Simulation summary

According to the learned potential PET-OMATPES, at its own relaxed structure and not DFT's, orthorhombic IrMnCaO₆ (space group #43) has a V0 (MLIP-relaxed structure) of 12.34 Å³ per atom, a MLFF-predicted E_form after MLFF relaxation of -1.724 eV per atom and an energy relative to competing phases from a machine-learning potential at its own optimized geometries of 40 meV/atom.
According to the learned potential PET-MAD, at its own relaxed structure and not DFT's, Ir2Pt2B (space group R-3m) has a V0 (MLIP-relaxed structure) of 13.30 Å³ per atom, a MLFF-predicted E_form after MLFF relaxation of -0.111 eV per atom and an energy relative to competing phases from a machine-learning potential at its own optimized geometries of 53 meV/atom.